Calculated properties

| crystal | case | functional | remark | aluminum 2p3/2 core-electron binding energy shift (ΔCEBE) from the same level in the substrate [eV] |
|---|---|---|---|---|
| AlN(10-10) (clean surface) | surface Al atom (bonded to 3 N, and to C of the adsorbate; 0.2 Å above the adsorbate-free surface's top heavy atom) beside reacted hexafluorobutadiene (split into 3 × F (on Al) and C4F3 (on Al and N)), adsorbed at an areal density of 1.08/nm² | HSE06 ΔSCF on r2SCAN+rVV10 geometries | its lab check passed, but had no case like this; other products may be lower | 0.42 |